bismuth pyrotitanate (Bi2Ti2O7) (#12), (110)-oriented surface, film thickness 16.7 Å
functional: SevenNet-0 (machine-learned potential)
specific surface energy: 0.4 J/m2

iridium(III) fluoride (IrF3) (#167), (11-20)-oriented surface, film thickness 9.9 Å
functional: HISS+SOC
remark: doubtful: it includes the strain energy of another functional's geometry
specific surface energy: 1.3 J/m2